B2 rhodium aluminide (-3% biaxial strain parallel to (110)) was studied in rev-vdW-DF2, where its volume equals 13.0 Å³ per atom.
Within DFT-LDA, Ca1 Sr2 Te3 [P-3m1] is found to have a volume of 33.2 Å³ per atom.
Within DFT (PBEsol), In1 La2 N5 Sc2 [R3m] is found to have a volume of 14.0 Å³ per atom.
Mg2 N2 Zn1 [I4/mmm] (-3.6% biaxial strain parallel to (100)) was studied in SevenNet-l3i5+D3(BJ) (machine-learned potential), where its volume equals 11.2 Å³ per atom.